Simulation summary

We ran a collision-limit estimate on PBE0-D3(BJ) with Lindemann falloff on the gas-phase reaction Rh2Cl2(PF3)4 → Rh2Cl2(PF3)3 + PF3 (remark: not checked against measurements) and found that its upper bound on the rate constant as log10(k/s⁻¹), 300 °C, 100 Pa N$_{2}$ is -0.1.
We ran harmonic transition-state theory on rev-vdW-DF2 on HI* + O* → OH* + I* on the mixed aluminum–scandium-terminated (111) surface of Al$_{3}$Sc (remark: this method missed its lab check on barriers) and found that its log10 of the site-normalized forward rate constant in s⁻¹ at unit coverages, 200 °C is 10.2, its log10 of the site-normalized forward rate constant in s⁻¹ at unit coverages, 300 °C is 10.4, its log10 of the site-normalized forward rate constant in s⁻¹ at unit coverages, 400 °C is 10.6 and its log10(k$_{rev}$/s⁻¹) at 300 °C, per site at unit coverages is 5.6.
We ran r2SCAN+rVV10 with HSE06 band edges + a hydrogenic model with r2SCAN's band mass on the magnesium interstitial (Mg$_\text{i}$) in CdI2-type hafnium disulfide (remark: a lower state may be missing) and found that its E(2+/+) - E$_{VBM}$ is 1.76 eV, its E$_{CBM}$ - E(2+/+) is 0.10 eV, its E(+/0) - E$_{VBM}$ is 1.83 eV and its donor ionization energy (+/0) is 0.02 eV.
When a Zn atom (neighbours O at 1.90, 1.95, 2.02 and 2.41 Å; nearest metal Zn at 2.74 Å; 3.15 Å from the defect) at an O vacancy holding one H (charge 0; as H on metal; the missing O was bonded to 4 Zn; nearest metals Zn at 1.5 Å, Zn at 2.3 Å, Zn at 2.9 Å, Zn at 3.1 Å and Zn at 3.2 Å) in amorphous In-Ga-Zn oxide (In:Ga:Zn = 1:1:4) is calculated with LAK on r2SCAN geometries (remark: not checked against measurements; a learned potential made the glass; it may ionize in a larger cell; the isotropic part lacks core polarization; this form is never the stable one in HSE06), the isotropic ⁶⁷Zn hyperfine coupling constant is 25.2 MHz, the smallest-magnitude principal component of the zinc-67 hyperfine interaction is 20.7 MHz, the intermediate-magnitude principal value of the ⁶⁷Zn hyperfine tensor is 25.4 MHz and the largest-magnitude principal value of the ⁶⁷Zn hyperfine tensor is 29.4 MHz.
We ran HSE06 on r2SCAN geometries on an O atom (bonded to 1 In, 2 Ga and 1 Zn at 1.91 to 2.20 Å) in amorphous In-Ga-Zn-O (In:Ga:Zn = 1:3:2) (defect-free, melt-quenched sample 5) (remark: such values missed their lab check; a learned potential made the glass) and found that its C_Q (e²qQ/h) of ¹⁷O is 2.54 MHz.
We ran DFT (LDA) on the 4-formula-unit SrTiO$_{3}$ perovskite supercell with 1 Mg substituted for Ti and 2 La for Sr (lowest-energy config. found, stress = 0, SG P1, pseudocubic a ≤ b ≤ c, single domain, 0 K, const. strain) (remark: the same calculation in r2SCAN+rVV10 missed its lab check; the cell is polar, so this may be a frozen ferroelectric's response; omits the quantum motion that keeps real SrTiO3 non-polar) and found that its min. principal dielectric constant (static) is 53.0, its intermediate principal static dielectric constant is 68.1 and its largest principal component of the total (electronic + ionic) static dielectric tensor is 99.9.
We ran optB88-vdW//rev-vdW-DF2 on CH$_{2}$CHCH$_{2}$O* + O* → CH$_{2}$CHCHO* + OH* on Rh(111) (remark: the same calculation in rev-vdW-DF2 missed its lab check) and found that its activation energy relative to the separately adsorbed reactants is 1.26 eV.
When the gallium-fluorine pair (Ga$_\text{Si}$–F$_\text{C}$) in 4H-silicon carbide (P6$_{3}$mc, No. 186) (4H polytype, charge +2, C1 symmetry, atom: the defect's F, with 2 Si as neighbours) is calculated with DFT (r2SCAN), the Einstein wavenumber ν̃_E in the stiffest direction with the remaining atoms held fixed is 296 cm⁻¹, the Einstein wavenumber along the intermediate principal axis (all other atoms fixed) is 269 cm⁻¹ and the lowest principal Einstein frequency of the atom with the rest of the lattice held fixed is 197 cm⁻¹.
We ran transition-state theory on r2SCAN+rVV10 on the reaction O-H* + HfCl4 → O-HfCl3* + HCl at a full inhibitor layer of bis(dimethylamino)dimethylsilane (bound by SiMe2(NMe2)2 + H* → SiC4H12N* + C2H7N; 1.7 per nm²), less one molecule per cell, on amorphous HfO$_{2}$ with 6.7×10¹⁴ OH/cm² (1.19 nm² periodic slab, gas held at 10 Pa) (remark: not checked against measurements; from a constrained structure, not a true saddle; one patch of a glass that a learned potential made; the true top may be higher; with estimated vibrations) and found that its log₁₀ of the net reaction rate per surface site (s⁻¹) at 150 °C, side reactions ignored is 2.8, its log₁₀ of the net reaction rate per surface site (s⁻¹) at 250 °C, side reactions ignored is 4.0 and its log₁₀ of the net reaction rate per surface site (s⁻¹) at 350 °C, side reactions ignored is 4.1.
We ran PBE0-D3(BJ) on gaseous TiI(OMe)3 and found that its Ti-I bond length (central atom to ligand) is 2.623 Å, its Ti-O bond length (central atom to ligand) is 1.764 Å, its IAO partial charge of the central Ti atom is 1.36 e and its Bader charge of the central Ti atom is 2.20 e.
We ran r2SCAN+rVV10 on W/W(2 ML)/Mo(110) (single adatom, pseudomorphic film) (remark: the added element's arrangement is assumed) and found that its d$_{min}$(adatom–W) at the lowest-energy adsorption site is 2.44 Å, its height above the topmost atom of the clean surface at the most stable adsorption site is 1.84 Å, its Bader charge at the preferred adsorption site is -0.20 e and its magnitude of the adatom's Hirshfeld magnetic moment (spin only) at the lowest-energy site is 0.00 μ_B.
When SF$_{6}$ on unpassivated, bare Cu(111) (undissociated, 1.14 molecules/nm²) is calculated with r2SCAN+rVV10 (remark: at best metastable, as a reacted form is lower in r2SCAN+rVV10), the minimum non-bonding separation of adsorbate F from surface Cu is 3.07 Å and the largest change in S-F bond length on adsorption is 0.005 Å.
When CH$_{3}$(ads) → CH$_{2}$(ads) + H(ads) on Si-terminated NbSi$_{2}$(10$\bar{1}$2) is calculated with RPBE//rev-vdW-DF2 (remark: not checked against measurements), the reaction energy with each species adsorbed separately is 0.25 eV.
When dissociative electron attachment to gas-phase IrO$_{2}$I yielding IrO$_{2}$⁻ + I is calculated with B2GP-PLYP-D3(BJ)//ωB97X-D3(BJ) (remark: not checked against measurements), the 0 K thermochemical limit for the reaction is -0.68 eV.
When the gas-phase reaction BMe2(NEt2) → BMe2 + NEt2 is calculated with PBE0-D3(BJ) (remark: not checked against measurements), the DH_298 (bond dissociation enthalpy) is 493.4 kJ mol⁻¹ and the ΔS$_{rxn}$ at 298 K and 1 bar is 201 J/(mol K).
When the etch step (*Si)3Si• + SF6(g) → (*Si)3SiF + SF5(g) (the dangling bond taking F from SF6) on hydrogen-terminated silicon (111) with one Si-H bond per top-layer atom (periodic slab with a lateral area of 1.15 nm²) is calculated with transition-state theory on HSE06-D3(BJ)//r2SCAN+rVV10 with a ωB97M-V cluster correction (remark: r2SCAN+rVV10 missed its lab check on barriers; semilocal DFT tends to lower or remove radicals' barriers), the log10 of the reaction rate per free site in s⁻¹ from the gas phase at 1 Torr and 25 °C is -4.5, the log10 of the reaction rate per free site in s⁻¹ from the gas phase at 1 Torr and 250 °C is -0.9, the log10 of the reaction rate per free site in s⁻¹ from the gas phase at 1 Torr and 600 °C is 1.2, the log10 of the elementary-step rate constant in s⁻¹ from the adsorbed state at T = 25 °C is 3.5 and the log10 of the elementary-step rate constant in s⁻¹ from the adsorbed state at T = 250 °C is 7.8.